Task: estimate the r2SCAN+rVV10 result for Re incorporated on the Al sublattice (Re_Al) in ordered AlSb0.5As0.5 (space group P-4m2) (alloy with ordered site occupancies).
Answer: Q_Bader(Re), q = +2 0.34 e and Q_Bader(Re), q = 0 0.20 e